DFT results

2H-WS$_{2}$:Cl (P63/mmc, [Cl] = 7.7×10²⁰ cm⁻³, 2.08% of S sites), neutral dopants periodically arranged in the layered bulk, cell fixed to the undoped r2SCAN+rVV10 one, spin-orbit interaction omitted by r2SCAN on r2SCAN+rVV10 geometries (remark: the same calculation in HSE06 missed its lab check) => m*$_{e}$,opt of the undoped host in the RBA at matched carrier density 0.622 m0, bare plasma energy for the same number of electrons in the rigid bands of the undoped host 1.30 eV
gaseous SiOI, name: iodooxosilicon by CCSD(T)//ωB97X-D3(BJ) => adiabatic IP 8.65 eV
low-density amorphous InGaZnO$_{4}$ (4.75 g/cm³), O atom (bonded to 2 In and 2 Zn; 3.56 Å from the defect) at interstitial H (charge -1; as a hydroxyl; nearest metals In at 2.7 Å, In at 2.8 Å, In at 2.8 Å, Ga at 2.8 Å and Ga at 2.9 Å) by HSE06 on r2SCAN geometries (remark: such values missed their lab check; a learned potential made the glass; it may ionize in a larger cell; metals trap two of the electrons, and in HSE06 such forms are almost never as stable as charge +1; includes a lasting rearrangement of the glass) => ¹⁷O quadrupole coupling constant (C_Q) -3.16 MHz
adsorbate-free (111) surface of CoSi$_{2}$ with Si/Co/Si as its top three atomic layers, C atom (bonded to 2 H, N and C; one of 2 alike) of intact adsorbed SiH3(NEt2), coverage = 0.91/nm2 by r2SCAN ΔSCF on r2SCAN+rVV10 geometries (remark: its lab check passed, but had no case like this; at best metastable, as a reacted form is lower) => C 1s core-level binding energy relative to E$_{F}$ (calibrated against one experimental peak) 285.66 eV